trigonal SrSnMoO6 (strontium tin molybdenum oxide) (space group P312, #149), (11-20) facet, 10.7 Å thin film; HSE06@PBE; E_vac − E_CBM 4.76 eV
orthorhombic aluminium niobate (AlNbO4) (space group Pnc2, #30), (010) facet, 6.9 Å thin film; HSEsol; calculated E_gap 4.26 eV
B1 lithium chloride, neutral lithium monovacancy, supercell size: 32 atoms; GGA-PBEsol; mean outward relaxation of the nearest neighbours around the defect 0.063 Å; maximum host-atom displacement 0.065 Å
monoclinic Cu4InGa3O8 (copper indium gallium oxide) (space group P2/m, #10), neutral copper monovacancy (site 1 of 2), supercell size: 32 atoms; GGA-PBEsol; total spin moment per cell 1 Bohr magnetons; largest local spin magnetic moment μ_spin 0.128 Bohr magnetons
Sn2CGe (space group P63mc), (10-10) surface, 10.1 Å film; GGA-PBE; work function Φ 4.61 eV
GeSb2SeTe3, chlorine atom occupying a selenium lattice site in a sheet, on 1 of 4 sublattice sites; GGA-PBEsol; a-axis length 4.195 Å; z_max − z_min of the atomic positions 10.71 Å; avg. dopant–NN distance (3 neighbors) 2.911 Å; relative change in area per atom 3.116 %
rhombohedral GeSb2Se4 (space group R3m, #160), two-dimensional crystal, 1 ML; optB88-vdW; cleavage energy Ecl 0.40 J m-2
Pt2Se3Te, sheet; GGA-PBE; calculated energy separation between the highest filled and lowest empty states 0.139 eV
rhombohedral BiRuO3 (bismuth ruthenium oxide) (space group R3c, #161); GGA-PBEsol; density of states within about 0.4 eV of the Fermi energy 0.661 states/eV per atom
orthorhombic W2MoReS8 (tungsten molybdenum rhenium sulfide) (space group Pmm2, #25); revPBE; density of states within about 0.4 eV of the Fermi energy 0.230 states/eV per atom
orthorhombic GeBi2Se2Te2 (space group Pmm2, #25); MACE-MPA-0 (machine-learned potential); formation enthalpy -0.15 eV per atom
tetragonal Ba3Ge2 (barium germanide) (space group P43212, #96); GGA-PBE; calculated E_gap 0.42 eV